Simulation summary

Compound & Case & Theory & Remark & Result \\
\hline
CH2OH(ads) → HCHO(ads) + H(ads) on Al-terminated D023-ZrAl3(110) & - & harmonic transition-state theory on r²SCAN+rVV10//rev-vdW-DF2 & the same calculation in rev-vdW-DF2 missed its lab check on barriers & base-10 logarithm of the forward reaction rate constant in s⁻¹ at 200 °C 4.5; base-10 logarithm of the forward reaction rate constant in s⁻¹ at 300 °C 5.9; base-10 logarithm of the forward reaction rate constant in s⁻¹ at 400 °C 6.9; log10 of the backward rate constant in site⁻¹ s⁻¹ at 300 °C and unit coverages 2.3 \\
reaction N2H4* → 2 NH2* on Ru(10-15) precovered with 1.2 dmbd per nm² & 1.69 nm² cell, dmbd: 2,3-dimethylbutadiene & harmonic transition-state theory on rev-vdW-DF2 & this method missed its lab check on clean surfaces' barriers & base-10 logarithm of the forward reaction rate constant in s⁻¹ at 200 °C 9.7; base-10 logarithm of the forward reaction rate constant in s⁻¹ at 300 °C 10.4; base-10 logarithm of the forward reaction rate constant in s⁻¹ at 400 °C 10.9; log10 of the backward rate constant in site⁻¹ s⁻¹ at 300 °C and unit coverages -13.2 \\
reaction Ir(C2H4)2(Cp)* → Ir(C2H4)(Cp)* + C2H4* on Ir(111) precovered with 3.7 NH per nm² & slab cell with a surface area of 1.61 nm² & harmonic transition-state theory on optB88-vdW//rev-vdW-DF2 & the same calculation in rev-vdW-DF2 missed its lab check on clean surfaces' barriers; the layer has a lower arrangement that the search missed; the search may have missed a lower arrangement of the layer; a lower path, on which other bonds change too, may exist; DFT didn't follow the whole path; may be too fast, as any rise to the separated fragments isn't counted & base-10 logarithm of the forward reaction rate constant in s⁻¹ at 200 °C -6.9; base-10 logarithm of the forward reaction rate constant in s⁻¹ at 300 °C -3.6; base-10 logarithm of the forward reaction rate constant in s⁻¹ at 400 °C -1.3; log10 of the reactive uptake coefficient at 300 °C, excluding site blocking by the layer -12.1 \\
elementary reaction SiH2I2* → SiHI2* + H* on Si-terminated WSi2(112) (tetragonal phase) at a preadsorbed Si coverage of 14.5 nm⁻² & slab cell with a surface area of 1.24 nm² & harmonic transition-state theory on r²SCAN+rVV10//rev-vdW-DF2 & the same calculation in rev-vdW-DF2 missed its lab check on clean surfaces' barriers; the surface itself rearranges; the layer rearranges into a lower form than its reference; an adsorbed state may be short-lived; the search may have missed a lower arrangement of the layer & base-10 logarithm of the forward reaction rate constant in s⁻¹ at 200 °C 8.9; base-10 logarithm of the forward reaction rate constant in s⁻¹ at 300 °C 9.5; base-10 logarithm of the forward reaction rate constant in s⁻¹ at 400 °C 10.0 \\
reaction Rh(CH2CHCH2)(CO)2* → Rh(CH2CHCH2)(CO)* + CO* on Si-terminated MnP-type RhSi(011) (axes b < a < c) precovered with 12.6 H per nm² & slab cell with a surface area of 1.58 nm² & harmonic transition-state theory on rev-vdW-DF2 & this method missed its lab check on clean surfaces' barriers; the layer rearranges into a higher form than its reference, and a lower one may exist; the surface itself rearranges; no saddle was found on the path; may be too fast, as any rise to the separated fragments isn't counted & base-10 logarithm of the forward reaction rate constant in s⁻¹ at 200 °C 1.5; base-10 logarithm of the forward reaction rate constant in s⁻¹ at 300 °C 3.7; base-10 logarithm of the forward reaction rate constant in s⁻¹ at 400 °C 5.2 \\
breakup of surface-bound RhCl(PF3)2 into adsorbed RhCl(PF3) and PF3 fragments on the (211) face of rhodium already carrying 7.9 NH per square nanometer & slab cell with a surface area of 1.78 nm² & harmonic transition-state theory on r²SCAN+rVV10//rev-vdW-DF2 & the same calculation in rev-vdW-DF2 missed its lab check on clean surfaces' barriers; an adsorbed state may be short-lived; it may split as it lands; the saddle has no imaginary mode on a rigid slab; the slab's lower magnetic state isn't used; may be too fast, as any rise to the separated fragments isn't counted & base-10 logarithm of the forward reaction rate constant in s⁻¹ at 200 °C 13.0; base-10 logarithm of the forward reaction rate constant in s⁻¹ at 300 °C 13.1; base-10 logarithm of the forward reaction rate constant in s⁻¹ at 400 °C 13.1 \\
CH3CH(CH3)OH* dissociation to CH3CH(CH3)O* and H* on the PhEt-covered Mo(110) surface (1.7 PhEt/nm²) & 1.75 nm² cell, PhEt: ethylbenzene & harmonic transition-state theory on r²SCAN+rVV10//rev-vdW-DF2 & the same calculation in rev-vdW-DF2 missed its lab check on clean surfaces' barriers; the search may have missed a lower arrangement of the layer; may be too fast, as any rise to the separated fragments isn't counted & base-10 logarithm of the forward reaction rate constant in s⁻¹ at 200 °C 12.0; base-10 logarithm of the forward reaction rate constant in s⁻¹ at 300 °C 12.2; base-10 logarithm of the forward reaction rate constant in s⁻¹ at 400 °C 12.4 \\
the reaction Al(N(CH3)2)(Cp)* → Al(Cp)* + N(CH3)2* on Al/Cu-terminated θ-CuAl2(101) & - & harmonic transition-state theory on optB88-vdW//rev-vdW-DF2 & the same calculation in rev-vdW-DF2 missed its lab check on barriers & base-10 logarithm of the forward reaction rate constant in s⁻¹ at 200 °C 8.6; base-10 logarithm of the forward reaction rate constant in s⁻¹ at 300 °C 9.4; base-10 logarithm of the forward reaction rate constant in s⁻¹ at 400 °C 10.0; log10 of the backward rate constant in site⁻¹ s⁻¹ at 300 °C and unit coverages 10.1 \\
reaction Al(Me-amd)Cl* → AlCl* + Me-amd* on Al/Cu-terminated η2-CuAl(001) (axes b < c < a) & Me-amd: N,N'-dimethylacetamidinate & harmonic transition-state theory on r²SCAN+rVV10//rev-vdW-DF2 & the same calculation in rev-vdW-DF2 missed its lab check on barriers; the saddle has no imaginary mode on a rigid slab & base-10 logarithm of the forward reaction rate constant in s⁻¹ at 200 °C 1.6; base-10 logarithm of the forward reaction rate constant in s⁻¹ at 300 °C 3.8; base-10 logarithm of the forward reaction rate constant in s⁻¹ at 400 °C 5.3; log10 of the backward rate constant in site⁻¹ s⁻¹ at 300 °C and unit coverages 8.2 \\
reaction HfCp2* + H* → Hf(Cp)* + CpH* on Hf/N-terminated HfN(100) & - & harmonic transition-state theory on optB88-vdW//rev-vdW-DF2 & the same calculation in rev-vdW-DF2 missed its lab check on barriers; only an estimate, as no saddle converged & 200 °C forward rate constant per site at unit coverages, log10(k/s⁻¹) -15.6; 300 °C forward rate constant per site at unit coverages, log10(k/s⁻¹) -10.5; 400 °C forward rate constant per site at unit coverages, log10(k/s⁻¹) -6.9; log10 of the backward rate constant in site⁻¹ s⁻¹ at 300 °C and unit coverages -2.7 \\
SiF2(CH3)2(a) → SiF(CH3)2(a) + F(a) on the Pt(111) facet & - & harmonic transition-state theory on r²SCAN+rVV10//rev-vdW-DF2 & the same calculation in rev-vdW-DF2 missed its lab check on barriers & base-10 logarithm of the forward reaction rate constant in s⁻¹ at 200 °C -0.2; base-10 logarithm of the forward reaction rate constant in s⁻¹ at 300 °C 2.0; base-10 logarithm of the forward reaction rate constant in s⁻¹ at 400 °C 3.5; log10 of the backward rate constant in site⁻¹ s⁻¹ at 300 °C and unit coverages 11.2; log10 of the reactive sticking probability at 300 °C -9.2 \\
reaction (Cp)* → cyclo[CCHCHCHCH]* + H* on Si/Ti-terminated C54-TiSi2(131) (axes a < b < c) & - & harmonic transition-state theory on RPBE//rev-vdW-DF2 & - & base-10 logarithm of the forward reaction rate constant in s⁻¹ at 200 °C -3.3; base-10 logarithm of the forward reaction rate constant in s⁻¹ at 300 °C -0.5; base-10 logarithm of the forward reaction rate constant in s⁻¹ at 400 °C 1.4; log10 of the backward rate constant in site⁻¹ s⁻¹ at 300 °C and unit coverages 1.9 \\